Calculated properties

* Si5B11C5P11 (Pmm2): r2SCAN+rVV10 net magnetic moment 0.00 μB per atom
* ZnMgSiO4 (Pnma): r2SCAN+U, scaled to measurement energy of Mn²⁺'s emission from r2SCAN+U 1.92 eV
* Mg10Sb2Te7 (Imm2): the study of doping limits (r2SCAN+rVV10, against HSE06's band edges) p-type doping limit above the valence-band top 0.88 eV, n-type doping limit below the conduction-band bottom 0.64 eV, lower doping limit 0.64 eV
* Na2SiH6 (P42/mnm): DFT-r2SCAN theoretical band gap 2.26 eV
* Mo4Sb2O17 (P-1), element: O: DFT-r2SCAN energy of a vacancy of O in a face 1.99 eV
* Ba4SnO6 (R-3c): HSEsol theoretical band gap 4.19 eV
* Zn3BeTe4 (P-43m): r2SCAN+rVV10 (remark: no self-trapped carrier was found) hole self-trapping energy 0.00 eV
* Ti4La2BaNa2O13 (I4/mmm): DFT-r2SCAN bulk modulus 140 GPa
* Ac3NaGeTe3 (I4132): r2SCAN+rVV10 formation energy -1.56 eV per atom
* GaLi3K2Se4(001) slab (Ibam): DFT-r2SCAN surface energy 0.26 J/m²
* CeK2O3 (C2/m): DFT-r2SCAN theoretical least direct gap 2.63 eV
* In3Se2 (R-3m), (0001) surface: r2SCAN+rVV10 surface energy 0.32 J/m²
* Al8InNa6Rb17F48 (Fm-3m): DFT-r2SCAN net magnetic moment 0.00 μB per atom
* scheelite hafnium germanate, neutral O vacancy defect: DFT-r2SCAN change of the net moment by a vacancy 0.00 μB
* Sn7Ge24MoSbTe31 (R3m): r2SCAN+rVV10 (remark: the magnetic order is undecided) largest atomic moment 2.24 μB, magnetisation 0.02 T, lead of parallel spins over the best other order 0.0 meV per magnetic atom
* Ga2Sc4Y2CaSrSi2S4 (P21/m): DFT-r2SCAN (remark: the magnetic order is undecided) net magnetic moment 0.01 μB per atom